Computed values

Task: estimate the RPBE result for CH2 adsorbate on a clean NiAl(110) substrate (coverage 1.08 per nm², intact) (remark: the same calculation in r2SCAN+rVV10 missed its lab check).
Answer: ΔE_ads (negative means binding) -3.08 eV

Task: estimate the HSE06 hybrid DFT result for O substituting for P in zinc-blende GaP (F-43m) (charge 0, spin 1/2, about C3v symmetry, nucleus: P with 4 Ga at 2.35 to 2.36 Å, 2.36 Å from the atom with the most spin, mean of 3 alike) (remark: the isotropic part lacks core polarization).
Answer: ³¹P isotropic hyperfine interaction a_iso 79.7 MHz and anisotropic part of the ³¹P hyperfine tensor, (A∥ − a_iso)/2 13.2 MHz

Q: What does RPBE give for Mn on Ta's site in rock-salt TaC (Fm-3m) (remark: not checked against measurements)?
A: The defect relaxation volume is -2.1 Å3, the local magnetic moment on the solute atom is 3.1 μ_B, the total magnetization change on defect formation is 3.3 μ_B, the slope of the defect formation energy versus biaxial strain in the (001) plane (tensile positive) is 66 meV/% and the strain derivative of the defect formation energy under uniaxial tension along [100] is 28 meV/%.

Q: What does r2SCAN meta-GGA give for the antiphase boundary on (110) in GaAs (F-43m) (after sliding sideways from the ideal structure, under 2% compressive biaxial strain in the plane) (remark: not checked against measurements)?
A: The fault energy per unit area is 520 mJ/m².

Q: What does HSE06 hybrid DFT give for Hf0.5Zr0.5O2 (polar orthorhombic, Pca2_1) co-doped with Al on 12.5% and Si on 6.25% of cation sites, with charge-compensating vacancies on 3.12% of the O sublattice (stress-free, one quasi-random Hf13Zr13Al4Si2O62 cell, single domain, axis 1 the long one and 3 along the polarization as counted from fluorite) (remark: not checked against measurements; the polar phase is strongly distorted)?
A: The elastic stiffness C44 is 65 GPa, the elastic stiffness C55 is 28 GPa and the elastic stiffness C66 is 77 GPa.

Q: What does LAK on r2SCAN geometries give for a Zn atom (bonded to 4 O at 1.97 to 2.04 Å) in amorphous In-Ga-Zn-O (In:Ga:Zn = 1:3:2) (defect-free, quenched sample 7) (remark: such values missed their lab check; a learned potential made the glass)?
A: The electric quadrupole interaction constant C_Q(⁶⁷Zn) is 40.6 MHz.

Task: estimate the optB88-vdW//rev-vdW-DF2 result for the reaction Mo(N(CH3)2)4(g) + 20/3 O3(g) → Mo(s) + 8 CO2(g) + 12 H2(g) + 4 NO(g) (remark: this method missed its lab check, putting depositions too far uphill).
Answer: electronic reaction energy ΔEr -34.26 eV, reaction free energy at 200 °C with each gas at 1 bar -46.41 eV, reaction free energy at 300 °C with each gas at 1 bar -48.49 eV and reaction free energy at 400 °C with each gas at 1 bar -50.58 eV

Q: What does r2SCAN meta-GGA give for Be substituting for Ga paired with H at an interstitial site in wurtzite GaN (P63mc) (charge 0, C3v symmetry, atom: the defect's H, with 1 N as neighbours)?
A: The Einstein frequency along the stiffest axis (all other atoms fixed) is 3450 cm-1, the second-highest vibrational wavenumber from the single-atom partial Hessian (all other atoms frozen) is 701 cm-1 and the ν̃_E (softest axis, all other atoms fixed) is 700 cm-1.

Q: What does HSE06 hybrid DFT give for P substituting for Ge in zinc-blende Ge0.5Si0.5 (with the pure elements as reservoirs) (remark: not checked against measurements)?
A: The E_form (EF at midgap) is 0.21 eV, the stable charge state q at midgap EF is 1 e and the E_f(q = +1, EF = E_VBM) is -0.34 eV.

Q: What does transition-state theory on r2SCAN+rVV10 give for the reaction Hf(MeCp)2Me(OMe) → C14H19HfO* + H* (by C-H scission; Hf(MeCp)2Me(OMe) = methoxo(methyl)bis(methylcyclopentadienyl)hafnium) at a full inhibitor layer of butanal (bound by butanal → C4H7O* + ½ H2; 4.0 per nm²), less one molecule per cell, on bare W(110) (1.48 nm² cell, gas at 10 Pa) (remark: not checked against measurements; assumes that the H is carried off; with estimated vibrations)?
A: The base-10 logarithm of the per-site net rate in s⁻¹ at 150 °C, assuming no competing reactions is -2.9, the base-10 logarithm of the per-site net rate in s⁻¹ at 250 °C, assuming no competing reactions is -3.2 and the base-10 logarithm of the per-site net rate in s⁻¹ at 350 °C, assuming no competing reactions is -3.3.

Q: What does r2SCAN+rVV10 give for B substituting for O in α-SnO (remark: this charge state isn't settled)?
A: The on-site magnetic moment of B in the +2 charge state, integrated over the PAW sphere is 0.10 μ_B.

Task: estimate the RPBE//rev-vdW-DF2 result for an adlayer of iPr-dad on Ni/Si-terminated NiSi(111) (1.54 nm² cell, iPr-dad: 1,4-diisopropyl-1,4-diazabutadiene) (remark: not checked against measurements).
Answer: mean adsorption energy (per adsorbate, negative for favorable adsorption) at a surface density of 0.6 nm⁻² -1.15 eV, mean adsorption energy (per adsorbate, negative for favorable adsorption) at a surface density of 1.3 nm⁻² -0.93 eV, mean adsorption energy (per adsorbate, negative for favorable adsorption) at a surface density of 1.9 nm⁻² -0.28 eV and mean adsorption energy (per adsorbate, negative for favorable adsorption) at a surface density of 2.6 nm⁻² 0.63 eV

Task: estimate the r2SCAN+rVV10 result for the reaction [C2H3O2]* + AlMe2(OiPr) → Me* + [C2H3O2]AlMe(OiPr)* (AlMe2(OiPr) = isopropoxodimethylaluminium) at a full inhibitor layer of acetic acid (bound by AcOH → C2H3O2* + ½ H2; 7.6 per nm²), less one molecule per cell, on bare ruthenium(0001) (1.57 nm² cell).
Answer: reacting Al···O separation at the transition state 2.53 Å, reacting Al···C separation at the transition state 2.11 Å and reacting C···Ru separation at the transition state 2.19 Å

Q: What does optB88-vdW//r2SCAN+rVV10 give for an inhibitor layer of (dimethylamino)trimethylsilane (bound by SiMe3(NMe2) + H* → SiC3H9* + C2H7N) on hydroxylated hexagonal La2O3(0001), with 10.0 OH per nm² (1.20 nm² cell) (remark: r2SCAN+rVV10 missed its lab check on layers' densities and losses; the slab has a lower form; this layer may not form)?
A: The coverage-dependent reaction energy per added molecule (0 to 0.8 molecules per nm²) is -1.15 eV, the coverage-dependent reaction energy per added molecule (0.8 to 1.7 molecules per nm²) is -1.20 eV, the coverage-dependent reaction energy per added molecule (1.7 to 2.5 molecules per nm²) is -1.27 eV and the coverage-dependent reaction energy per added molecule (2.5 to 3.3 molecules per nm²) is 0.02 eV.

Task: estimate the r2SCAN-D4//ωB97X-D3(BJ) result for the gas-phase EI fragmentation GaCl(OH2) + e⁻ → [Ga(OH2)]⁺ + Cl + 2e⁻ (remark: not checked against measurements).
Answer: Eth (thermochemical, 0 K) 10.15 eV

Task: estimate the PBEsol on HSE06 geometries result for Se on O's site in alpha-quartz SiO2 (P3221) (charge +1, spin 1/2, about C1 symmetry, nucleus: Si with 3 O at 1.58 to 1.59 Å and 1 Se at 2.28 Å, 2.28 Å from the atom with the most spin, mean of 2 alike) (remark: the isotropic part lacks core polarization).
Answer: A_iso(²⁹Si) 20.4 MHz and axial spin-dipolar term b of the ²⁹Si A-tensor (A∥ = a_iso + 2b) 0.54 MHz

Q: What does r2SCAN meta-GGA give for Al substituting for Ti in amorphous Ti38B25N37 (mean over sites) (remark: a learned potential made the glass)?
A: The Bader charge on the Al atom is 2.40 e, the volume of the Bader basin of Al is 4.2 Å3, the Al magnetic moment is 0.0 μ_B and the minimum interatomic distance to Al is 1.92 Å.

Q: What does r2SCAN+rVV10 give for atomic N adsorbed on bare cubic TaN(100), distorted (coverage 0.65 per nm²) (remark: the thin slab distorts; the surface is metastable, as it has a lower form; a bond of the surface opens)?
A: The deformation energy of the substrate is 2.19 eV, the interaction energy (E_int) of the distorted fragments, adsorbate and surface is -7.20 eV, the ΔEc,nl on adsorption (nonlocal dispersion term) is -0.02 eV, the zero-point vibrational energy difference upon adsorption is 0.08 eV and the maximum harmonic frequency of the adsorbate is 981 cm-1.

Task: estimate the ωB97M-V//ωB97X-D3(BJ) result for the dissociative attachment process e + SiH2FBr → H + SiHFBr⁻ in the gas phase (remark: not checked against measurements).
Answer: Eth (thermochemical, 0 K) 1.65 eV

Task: estimate the LAK on r2SCAN geometries result for an O atom (bonded to 1 In and 2 Ga; to 2 In and 2 Ga without the defect; 3.85 Å from the defect) at interstitial H (charge -1; as a hydroxyl; nearest metals Zn at 2.3 Å, In at 2.5 Å, Zn at 2.5 Å, In at 2.6 Å and Ga at 2.7 Å) in amorphous In-Ga-Zn oxide (In:Ga:Zn = 2:1:2) (remark: such values missed their lab check; a learned potential made the glass; it may ionize in a larger cell; metals trap two of the electrons, and in HSE06 such forms are almost never as stable as charge +1; includes a lasting rearrangement of the glass; the sign means little, as η is near 1).
Answer: ¹⁷O quadrupolar coupling constant C_Q 1.86 MHz

Task: estimate the HSE06 ΔSCF on r2SCAN+rVV10 geometries result for a surface Hf atom (bonded to 6 O, and to Cl of the adsorbate; 1.3 Å below the adsorbate-free surface's top heavy atom; one of 2 alike) beside intact adsorbed BCl3 on bare, unpassivated (-111) surface of the monoclinic polymorph of HfO2 (coverage 0.76 per nm²) (remark: its lab check passed, but had no case like this; its calibration, in a metal, may not carry over; less sure for a transition metal in a compound).
Answer: Hf 4f7/2 binding energy (referenced to the vacuum level of the adsorbate-free surface, calibrated to one measured line) 21.68 eV

Task: estimate the ωB97M-V//ωB97X-D3(BJ) result for gaseous RhClBr2 (name: dibromochlororhodium) (remark: a ground state's spin is unsure).
Answer: ground-state multiplicity 1

Task: estimate the r2SCAN+rVV10 result for a surface Rh atom (bonded to 9 Rh, and to N and 3 Si of the adsorbate; level with the adsorbate-free surface's top heavy atom) beside reacted trisilylamine (split into H3NSi3 (on Rh) and 6 × H (on Rh)) on bare Rh(111) (coverage 1.01 per nm²) (remark: other products may be lower).
Answer: shortest Rh-Rh bond distance 2.64 Å, length of the longest rhodium–rhodium bond 2.70 Å, Rh(surface)-N(adsorbate) bond distance 2.20 Å and Rh(surface)-Si(adsorbate) bond distance 2.61 Å

Task: estimate the r2SCAN+rVV10 result for a loss peak (mostly the Ge-H stretch of GeH bonded to three Si) in the infrared difference spectrum (after less before, reacting groups only, field normal to the surface, 20 cm-1 line width) of the step Cl* + H* → HCl(g) (at two bonded surface atoms (Si-Cl and Ge-H)) on Si(110) with adsorbed H covering the rest of the surface (1.3 nm² cell) (remark: not checked against measurements; this method's intensities are noisy on Si and Ge, and weak ones by twofold or more; the product may have lower forms).
Answer: IR intensity loss per cell (equivalent single line of the same peak height) 13 km/mol

Q: What does DD-r2SCAN give for H at an interstitial site paired with O at an interstitial site in β-Si3N4 (net spin 0 μB at charge +1 and 1 μB at charge 0) (remark: one charge is never the lowest (negative U))?
A: The mass-weighted displacement ΔQ between charge states +1 and 0 is 2.57 amu^½ Å and the ΔR_max between charge states +1 and 0 is 0.44 Å.

Q: What does harmonic transition-state theory on rev-vdW-DF2 give for the reaction Cu(hfac)2* → Cu(CF3C(O)CC(CF3)O)(hfac)* + H* on Al-terminated θ-CuAl2(001) precovered with 3.8 CH3 per nm² (1.83 nm² cell, hfac: hexafluoroacetylacetonate) (remark: this method missed its lab check on clean surfaces' barriers; the surface itself rearranges; it may split as it lands; the search may have missed a lower arrangement of the layer; may be too fast, as any rise to the separated fragments isn't counted)?
A: The lg(k_fwd/s⁻¹) at 200 °C is -11.4, the lg(k_fwd/s⁻¹) at 300 °C is -7.1 and the lg(k_fwd/s⁻¹) at 400 °C is -4.0.

Q: What does r2SCAN meta-GGA give for fluorine incorporated in place of oxygen in an amorphous oxide of In, Ga and Zn in the atomic ratio 4:1:1 (charge -1, as a fluoride ion, with two electrons trapped near it, with F bonded to In at 2.15 Å, In at 2.23 Å, In at 2.25 Å) (remark: a learned potential made the glass; in a larger cell the conduction band may take its electrons)?
A: The highest harmonic vibrational frequency of the defect atoms (host fixed) is 412 cm-1 and the net Bader charge of that fluorine atom is -0.81 e.

Task: estimate the r2SCAN+rVV10 result for a free-standing (001) film of 2 cation layers cut from tetragonal (P42/nmc) ZrO2 (indexed on a 3.6 × 3.6 × 5.2 Å cell, in-plane lattice relaxed, with areas as cut, bare) (remark: not checked against measurements; the k-mesh can miss a band edge).
Answer: ionisation potential averaged over the two faces 8.59 eV, mean of the top- and bottom-surface EAs 3.51 eV and calculated VBM–CBM gap (counting any surface states) 5.08 eV

Q: What does rev-vdW-DF2 give for InMe3 adsorbed on bare CoSi2(111), ending in a Si-Co-Si trilayer (coverage 0.91 per nm², intact) (remark: at best metastable, as a reacted form is lower in r2SCAN+rVV10)?
A: The closest bonding distance of adsorbate In to surface Co is 2.97 Å.

Task: estimate the RPBE ΔSCF on r2SCAN+rVV10 geometries result for a C atom (in C2H5Zn; bonded to 3 H and C) of reacted ZnEt2 (split into C2H5Zn (on Ir) and C2H5 (on Ir)) on clean (111) surface of iridium (coverage 0.98 per nm²) (remark: not checked against measurements; other products may be lower).
Answer: C 1s binding energy shift relative to C bonded to 3 H and C in gas-phase diethylzinc, after adding the work function of the adsorbate-free surface -1.16 eV

Task: estimate the PBE0-D3(BJ)//ωB97X-D3(BJ) result for the gas-phase dissociation HfCp2(NH2)2 → HfCp2(NH2) + NH2 (remark: not checked against measurements).
Answer: energy required to break the bond at T = 0 K 3.57 eV

Task: estimate the r2SCAN+rVV10 result for Re on Hf's site beside a vacancy of S in free-standing monolayer 1T-HfS2 (remark: a lower bound, as the guest's own compounds aren't counted; not checked against measurements).
Answer: defect formation energy in the neutral charge state, Hf-rich limit, hcp Re reference 5.34 eV and defect formation energy in the neutral charge state, S-rich limit, hcp Re reference 2.74 eV